{"formula": "(010)-oriented Ca3YZr2N6 surface", "sg": "#12", "case": "10.0 Å film", "xc": "PBEsol", "surface formation energy [J/m2]": 2.04}
{"formula": "Y3Zn2Al3", "sg": "Cmcm", "case": "(010) surface, 10.5 Å film", "xc": "vdW-DF-cx", "remark": "doubtful: it includes the strain energy of another functional's geometry", "surface formation energy [J/m2]": 1.30}
{"formula": "K4PdAs2", "sg": "R-3m", "case": "(11-20) surface, 8.3 Å film", "xc": "PBEsol", "surface formation energy [J/m2]": 0.31}
{"formula": "(11-20)-oriented TaTiSi2 surface", "sg": "#166", "case": "7.1 Å film", "xc": "r2SCAN", "surface formation energy [J/m2]": 1.93}
{"formula": "(0001)-oriented Pd3AuBi6Sb2 surface", "sg": "#148", "case": "7.9 Å film", "xc": "SevenNet-0 (machine-learned potential)", "remark": "doubtful: the cells may differ in a second way, such as a distortion that only some of them made, so their differences needn't come from the stated change", "surface formation energy [J/m2]": 0.13}
{"formula": "(100)-oriented In6GaBi2 surface", "sg": "#12", "case": "9.2 Å film", "xc": "PBEsol", "surface formation energy [J/m2]": 0.39}
{"formula": "(101)-oriented Tl2SeBr6 surface", "sg": "#87", "case": "17.7 Å film", "xc": "LDA", "remark": "doubtful: it includes the strain energy of another functional's geometry", "surface formation energy [J/m2]": 0.10}
{"formula": "(010)-oriented Si2GeN4 surface", "sg": "#11", "case": "5.9 Å film", "xc": "r2SCAN", "surface formation energy [J/m2]": 2.64}
{"formula": "(101)-oriented VMo2B2 surface", "sg": "#127", "case": "5.5 Å film", "xc": "PBEsol", "surface formation energy [J/m2]": 3.85}
{"formula": "FeCu2Al4", "sg": "R-3m", "case": "(10-11) surface, 10.5 Å film", "xc": "SevenNet-0 (machine-learned potential)", "surface formation energy [J/m2]": 1.19}
{"formula": "(110)-oriented TiWN surface", "sg": "#109", "case": "6.0 Å film", "xc": "HSE06", "remark": "doubtful: it includes the strain energy of another functional's geometry", "surface formation energy [J/m2]": 3.08}
{"formula": "(10-10)-oriented MgPd3Cu2 surface", "sg": "#164", "case": "11.1 Å film", "xc": "PET-MAD-S 1.6 (machine-learned potential)", "surface formation energy [J/m2]": 1.71}